HSE06 run on alpha-aluminum(III) oxide in R3̄c, Mo in an interstitial position, total magnetic moment 1 μB for q = +1 and 0 μB for q = 0 (remark: such energies were too low in their lab check) finished: vertical optical emission energy, conduction band to defect, charge +1 before capture = 1.02 eV, vertical optical transition energy for electron ionization at q = 0 = 3.23 eV, vertical optical emission energy, defect to valence band, charge 0 before capture = 4.88 eV, vertical valence-band-to-defect transition energy, initial charge +1 = 7.10 eV
DD-r2SCAN run on β-Ga2O3 in C2/m, Re on Ga's site, on the Ga site with 6 O neighbours at a mean 2.00 Å, net spin 2 μB at charge +2 and 3 μB at charge +1 (remark: such values missed their lab check) finished: vertical optical emission energy, conduction band to defect, charge +2 before capture = 2.22 eV, vertical optical transition energy for electron ionization at q = +1 = 4.34 eV
HISS run on cubic yttrium sesquioxide in Ia3̄, substitutional Cl impurity at the O site, total magnetic moment 1 μB for q = 0 and 2 μB for q = -1 (remark: the host also self-traps holes; such values missed their lab check) finished: vertical optical emission energy, defect to valence band, charge -1 before capture = 4.45 eV
DD-r2SCAN run on monoclinic hafnium(IV) oxide, H in an interstitial position paired with a substitutional W impurity at the Hf site, spin state with total moment 1 μB for defect charge +2 and 2 μB for defect charge +1, metastable form of the defect at charge +1 (remark: the pair isn't bound at some charges; the host also self-traps holes; such values missed their lab check) finished: vertical optical emission energy, defect to valence band, charge +1 before capture = 2.58 eV, vertical valence-band-to-defect transition energy, initial charge +2 = 4.63 eV